Simulation summary

Task: estimate the PBE0-D3(BJ)//ωB97X-D3(BJ) result for the gas-phase protolysis TiBr4 + PH3 → Ti(PH2)Br3 + HBr (remark: the same calculation in ωB97M-V missed its lab check on transition metals' reaction enthalpies).
Answer: heat of reaction ΔH at 298 K 113.9 kJ/mol

Q: What does PBEsol ΔSCF on r2SCAN+rVV10 geometries give for a Si atom (in Cl5Si2; bonded to 2 Cl and Si, and to S of the surface) of the adsorbed product of the step S-H* + Si2Cl6 → S-Si(SiCl3)Cl2* + HCl (SiCl3 = trichlorosilyl) on zinc-blende ZnS(110) with a monolayer of H2S (one per top-layer Zn) that is one-third dissociated to SH and H (surface concentration Γ = 0.82 nm⁻²) (remark: not checked against measurements; the surface is metastable, as it has a lower form; the product may have lower forms)?
A: The ΔEB(Si 2p3/2) relative to Si coordinated by 3 Cl and one Si in Si2Cl6 gas is -2.22 eV.

Task: estimate the ωB97M-V/SMD//B3LYP-D4 result for the aqueous-phase attack of the OH⁻ ion that cleaves the Si–N bond of SiF3-N(SiH3)2 (a cluster representing silicon nitride) (associative attack at 1 molar etchant, with 2 more water molecules included explicitly) (remark: this method missed its lab check; the change with temperature is unreliable; ωB97M-V's Si-N barriers are far below those from measured etch rates).
Answer: ΔG‡(80 °C, largest rise from reactants or any earlier minimum) 83.6 kJ/mol and log10(k_Eyring/s⁻¹) per bond at 80 °C with 1 mol/L etchant 0.5

Q: What does r²SCAN give for O diffusion along the coincidence interface between Cu (111) and Ru (0001) (13:12 surface cells in registry, relative rotation 16.1°, ruthenium strained by -2.7% and -2.7%) (remark: this method missed its lab check; an idealized interface; metastable, as the host can rebuild around the defect)?
A: The Q = E_f + Em along [-101] (E_f = 0 if no defect must form) is 1.05 eV, the Q = E_f + Em along [1-21] (E_f = 0 if no defect must form) is 1.05 eV, the change in diffusion activation energy from bulk to boundary (direction of lowest activation energy) is 0.45 eV and the lowest grain-boundary diffusion activation energy relative to bulk, including the segregation energy is -0.36 eV.

Q: What does HSE06 + one-dimensional multiphonon theory give for interstitial In (In_i) in ZB InP (M_tot = 1 μ_B at q = +2, M_tot = 0 μ_B at q = +1) (remark: other routes probably dominate; such values missed their lab check badly, and real capture can be far faster)?
A: The σp(T = 450 K) for direct multiphonon capture of a hole at a defect of charge +1 is 9.8e-23 cm², the Cp (300 K, direct multiphonon capture, defect charge q = +1 before capture) is 6.2e-17 cm³/s and the apparent activation energy Eσ for hole capture at charge +1, from the cross-section near 300 K is 0.20 eV.

Q: What does optB88-vdW//rev-vdW-DF2 give for CH3N(CH3)CH2CHN(CH3)CH3(a) → CH3N(CH3)CH2CH(a) + N(CH3)2(a), CoSi2(110), Co/Si termination (remark: not checked against measurements)?
A: The ΔE_rxn (species adsorbed separately) is -0.89 eV.

Task: estimate the detailed balance with unit sticking on optB88-vdW//rev-vdW-DF2 result for surface-bound CH3 on aluminum-terminated Ni2Al3(10-11) (remark: the same calculation in rev-vdW-DF2 missed its lab check on binding energies).
Answer: log10 of the desorption rate constant in s⁻¹ at 200 °C -11.3, log10 of the desorption rate constant in s⁻¹ at 300 °C -6.7 and log10 of the desorption rate constant in s⁻¹ at 400 °C -3.4

Q: What does RPBE on r2SCAN geometries give for vacancy-mediated migration of Sb in Mo3Si (space group Pm-3n) (replacing molybdenum, with a molybdenum-site vacancy as its partner) (remark: not checked against measurements)?
A: The impurity–vacancy binding energy (positive if attractive) is 1.51 eV.

Task: estimate the HSE06 result for a B–O defect pair (B_Si–O_N) in N2OSi2 (space group Cmc21) (charge -1, spin 1/2, about C1 symmetry, nucleus: O with 2 Si at 1.60 to 1.64 Å, 2.92 Å from the atom with the most spin) (remark: this charge is never the stable one).
Answer: ¹⁷O A-tensor eigenvalue of smallest magnitude -43.3 MHz, ¹⁷O principal hyperfine coupling constant (middle by magnitude) -43.4 MHz, largest-magnitude principal value of the ¹⁷O hyperfine tensor -68.0 MHz and core correction A1c to the ¹⁷O Fermi-contact hyperfine coupling 5.80 MHz

Task: estimate the ωB97M-V//ωB97X-D3(BJ) result for gaseous AsMe2(OSiMe3) (name: dimethyl(trimethylsiloxy)arsine).
Answer: energy change of the cation on relaxation from the neutral geometry -0.69 eV

Task: estimate the r2SCAN + T-matrix result for interstitial Ti in zinc-blende GaAs (space group F-43m) (charge +1, 3 unpaired electrons) (remark: not checked against measurements; the defect's scattering is probably a little low; a charged defect's resonance can depend on the cell's size; leaves out scattering by the defect's spin or reorientation).
Answer: lowest resonance frequency in phonon scattering from the phase shifts, including broad resonances 3.6 THz

Q: What does LAK on r2SCAN geometries give for a Zn atom (bonded to 4 O; 3.23 Å from the defect) at an O vacancy (charge 0; the missing O was bonded to 2 In and 2 Zn; nearest metals Zn at 1.4 Å, In at 1.8 Å, Zn at 2.3 Å, In at 3.1 Å and Zn at 3.2 Å) in amorphous In-Ga-Zn oxide (In:Ga:Zn = 1:3:2) (remark: such values missed their lab check; a learned potential made the glass)?
A: The ⁶⁷Zn NMR quadrupolar coupling parameter C_Q is 16.3 MHz.

Q: What does rev-vdW-DF2 give for atomic O on the Mo/Si-terminated tetragonal MoSi2(110) surface (1.9 O atoms per nm², energetically preferred site)?
A: The lowest of the three O normal-mode frequencies in a rigid host is 221 cm-1, the O vibrational frequency (second highest of three modes, frozen lattice) is 322 cm-1 and the ν_max(O) (highest of 3 modes, fixed host) is 502 cm-1.

Task: estimate the LAK on r2SCAN geometries result for an H on metal at interstitial H (charge -1) in amorphous In-Ga-Zn oxide (In:Ga:Zn = 1:3:6) (remark: such values missed their lab check, which had only other elements; a learned potential made the glass; some sites include a lasting rearrangement of the glass; most sites probably have a lower form).
Answer: site-averaged ²H quadrupolar coupling magnitude abs(C_Q) over 14 sites bonded to 2 Zn 0.057 MHz

Task: estimate the RPBE//rev-vdW-DF2 result for the reaction Mo(CH2CHCH2)Cp(CO)2* + O* → Mo(CH2CCH2)Cp(CO)2* + OH* on Mo(111) (remark: this method puts whole depositions too far uphill).
Answer: ΔE_rxn (species adsorbed separately) -0.13 eV

Q: What does r2SCAN on HSE06 geometries give for C on Si's site next to Zr on Si's site in alpha-quartz SiO2 (space group P3221) (charge +1, spin 1/2, about C1 symmetry, nucleus: O with 1 Si at 1.68 Å, with the most spin)?
A: The ¹⁷O NQCC is -14.8 MHz and the Voronoi spin population of the atom is 0.875 electrons.

Task: estimate the optB86b-vdW on r2SCAN geometries result for vacancy-mediated migration of Hf in W (space group Im-3m) (replacing tungsten, with a tungsten-site vacancy as its partner) (remark: the same calculation in r2SCAN missed its lab check on differences between solutes).
Answer: Q with thermal equilibrium vacancies 4.97 eV and activation energy of diffusion at a fixed vacancy concentration 1.69 eV

Task: estimate the r2SCAN + harmonic transition-state theory result for an extra S atom in amorphous Ti35Al15N50 (mean over cells, no tunneling) (remark: not checked against measurements; a site's energy may be too low, if the glass itself settled; the glass itself settled at a saddle, which makes this unsure; a most stable site has a host atom moved to another place, and a lower one may have been missed; an unconverged hop may be higher; the glass itself settled at a site, which makes this unsure; one hop may have a higher saddle; mostly host atoms move at a saddle, so the prefactor is poor; for H in metallic glasses such barriers are mostly above the measured ones; a learned potential made the glass; may be off by several orders of magnitude).
Answer: log10 of the diffusion coefficient in m²/s at 25 °C -84.5, log10 of the diffusion coefficient in m²/s at 100 °C -68.9 and log10 of the diffusion coefficient in m²/s at 400 °C -41.2

Task: estimate the r2SCAN+rVV10 result for the band of the antisymmetric Ru-O stretch of O bonded to three Ru and Ti (one mode per cell) at the reacting site after the step TiCl4 → TiCl3* + Cl* on Ru(0001), with a quarter layer of O in hcp hollows (2×2) (1.0 nm² cell) (remark: the product may have lower forms).
Answer: average length of the stretching bonds 2.165 Å and Cartesian interatomic force constant along the bond 2.3 eV/Å²

Q: What does PBEsol give for the band of the bend of SiH bonded to three Si (4 modes per cell) beside the reacting site before the step AsH3(g) → AsH2* + H* (at two bonded surface atoms (bare Si and bare Si)) on otherwise H-covered Si(110) (1.3 nm² cell) (remark: not checked against measurements; rough, from few k-points)?
A: The in-plane IR intensity per cell (x + y) is 1100 km/mol.

Q: What does BEEF-vdW on rev-vdW-DF2 geometries give for an ordered monolayer of the carboxylic acid C12H22O2 (R-COOH → RCOO* + H*, R = undec-10-enyl, H* on a surface anion) on bare monoclinic ZrO2(-111) (4.51 molecules per nm², 2 per cell) (remark: this kind of calculation missed its lab check; such changes were mostly too negative)?
A: The work function shift ΔΦ on coating (vacuum-level step, excluding band bending) is -0.91 eV.

Q: What does HSE06 on r2SCAN geometries give for Mn-doped Ge (Fd-3m, 6.8×10²⁰ cm⁻³, 1.56 at.% substitutional Mn) (neutral dopants on a regular lattice, r2SCAN cell of the dopant-free crystal, SOC off, L valley used for the CBM) (remark: not checked against measurements; its carriers are neither clearly free nor bound; the valence band edge is ill-defined)?
A: The Mn d-band center (minority spin, in the conduction band) relative to the valence band maximum is 3.10 eV, the bottom of the minority-spin manganese d level in the conduction band above the valence band edge is 3.10 eV, the top of the minority-spin Mn d level in the conduction band above the valence band edge is 3.10 eV, the occupation of the minority-spin Mn d state in the CB is 0.0 % and the fraction of the minority-spin Mn d conduction-band state localized on Mn is 25 %.

Task: estimate the r²SCAN result for Gd-substituted polar orthorhombic Hf0.75Zr0.25O2 with Gd on 12.5% of cation sites and 3.12% of the O sites vacant to compensate it (stress-free, one SQS (Hf21Zr7Gd4O62), homogeneous switching, polar layers become spacers and spacers become polar) (remark: not checked against measurements).
Answer: ferroelectric switching barrier 46.9 meV per formula unit, energy of the switched state relative to the initial state, with the dopant sites unchanged 44.3 meV per formula unit and Ps along c (ΔP/2) 39.9 μC/cm2

Task: estimate the PBE0-D3(BJ)/SMD//B3LYP-D4 result for the acid hydrolysis of the Si–C bond in SiF3-CH2Si(OH)3 (a cluster model of SiC or SiCO) by H3O⁺ in aqueous solution (associative attack at 1 molar etchant, with 3 more water molecules included explicitly) (remark: this method missed its lab check; probably too high, as the hydronium must stay beside the bond).
Answer: ΔG‡(25 °C, largest rise from reactants or any earlier minimum) 177.4 kJ/mol and log10(k_Eyring/s⁻¹) per bond at 25 °C with 1 mol/L etchant -18.3

Task: estimate the HSE06-D3(BJ)//r2SCAN+rVV10 result for the etch step *YF2 + HF(g) → *YF2-F + H (on 1 O) (HF splitting its H-F bond) on fluorinated bixbyite Y2O3(111), with 9.3 F per nm² (at a site with one Y that starts bonded to O at 2.20, O at 2.22, O at 2.28, O at 2.33, F at 2.29 and F at 2.38 Å, 1.94 nm² cell) (remark: one edge is a state of the slab's back; the surface has many forms, and lower ones may exist).
Answer: calculated Eg of the thin slab before reaction, surface states included 4.44 eV, vacuum-aligned HOMO level of the starting slab -6.30 eV, slab conduction band minimum (CBM) including surface states, relative to vacuum, before reaction -1.87 eV and calculated thin-slab band gap including surface states with the products adsorbed 4.43 eV

Task: estimate the r²SCAN result for an additional atom of silver in IrSi (space group Pnma) (in an Ir site, the original Ir pushed off it).
Answer: net Bader charge of silver 0.05 e, Ag magnetic moment 0 μ_B, Ω_rel 23.0 Å^3, nearest Ag–Si separation 2.53 Å and nearest Ag–Ir separation 2.76 Å

Q: What does HSE06-D3(BJ)//r2SCAN+rVV10 give for the reaction Fe(CO)2* + 2 Cl* → Fe vacancy + FeCl2(CO)2(g) at a top Fe atom (originally bonded to 5 Cl) on (10-14) surface of FeCl2 (cell area 1.50 nm²) (remark: not checked against measurements; includes a rearrangement of the surface; the vacancy's form may be peculiar to r2SCAN+rVV10)?
A: The desorption energy of the volatile etch product is 1.69 eV.

Q: What does r2SCAN on HSE06 geometries give for a Ca–vacancy defect pair (Ca_Ga–V_N) in wurtzite GaN (charge +1, spin 1/2, about Cs symmetry, nucleus: Ga with 4 N at 1.93 to 2.03 Å, 6.27 Å from the atom with the most spin)?
A: The ⁶⁹Ga quadrupole coupling constant is 19.8 MHz and the Voronoi spin population of the atom is 0.003 electrons.

Task: estimate the r²SCAN result for an In atom (neighbours O at 2.04, 2.07, 2.10 and 2.41 Å; nearest metal Zn at 2.93 Å; 1.41 Å from the defect) at an O vacancy (charge +1; the missing O was bonded to 1 In and 2 Ga; nearest metals In at 1.4 Å, Ga at 2.0 Å, Ga at 2.4 Å, In at 3.3 Å and Zn at 3.5 Å) in amorphous In-Ga-Zn oxide (In:Ga:Zn = 2:3:1) (remark: a learned potential made the glass; this form is never the stable one in HSE06).
Answer: Ns↑ − Ns↓ in the atom's PAW sphere 0.041 electrons, spin-up minus spin-down p occupancy of the atom's PAW sphere 0.047 electrons and l = 2 spin population in the atom's PAW augmentation sphere 0.013 electrons

Q: What does r2SCAN on HSE06 geometries give for a Ge–Mg defect pair (Ge_Si–Mg_Si) in β-N4Si3 (space group P63/m) (charge -1, spin 1/2, about Cs symmetry, nucleus: N with 3 Si at 1.74 to 1.77 Å, 2.85 Å from the atom with the most spin, mean of 2 alike) (remark: in a test radical the isotropic part was over 25% off the all-electron value)?
A: The ¹⁴N isotropic hyperfine coupling constant is 7.53 MHz and the dipolar hyperfine coupling T of ¹⁴N (A∥ = A_iso + 2T) is 4.96 MHz.

Task: estimate the r2SCAN molecular dynamics result for the recoil ejection of GeCl from the surface of initially bare Ge(100), with buckled dimers (p(2×2)), then modified (added HCl: 0.8 per nm²) (kick along the outward normal to the group GeCl as a whole, which has 3 Ge-Ge bonds to the surface and whose Ge lies 2.04 Å below the highest atom, 1.28 nm² cell at 0 K, one trajectory after a recoil of 6.716 eV).
Answer: sum of the sphere-projected local magnetic moments on the GeCl at 165.79 fs 0.25 μ_B, sum of the sphere-projected local magnetic moments on the GeCl at 209.79 fs 0.29 μ_B and sum of the sphere-projected local magnetic moments on the GeCl at 260.39 fs 0.38 μ_B

Task: estimate the ωB97M(2) with measured sublimation enthalpies and rev-vdW-DF2's formation energy of the solid result for the reaction 6 AlH3(N(CH3)3)(g) + 1/3 Ru3(CO)12(g) → RuAl6(s) + 6 N(CH3)3(g) + 4 CO(g) + 9 H2(g) (remark: the same calculation in ωB97M-V missed its lab check).
Answer: change in enthalpy on reaction, ΔH, at 298 K 1.32 eV